Computed values

Q: What does r2SCAN on r2SCAN+rVV10 geometries give for a surface O atom (bonded to Si; accepting 2 H bonds from O; 0.2 Å below the adsorbate-free surface's top heavy atom) beside reacted Al(NMe2)3 (turned into C6H20AlN3 (with H2 from the slab, on O)) on silanol-terminated α-quartz SiO₂(0001) slab (geminal SiOH: 9.7 nm⁻²) (coverage 0.70 per nm²) (remark: other products may be lower)?
A: The ground-state QTAIM charge of O is -1.52 e and the Bader atomic charge q(O) in the core-hole final state, hole charge counted is -0.85 e.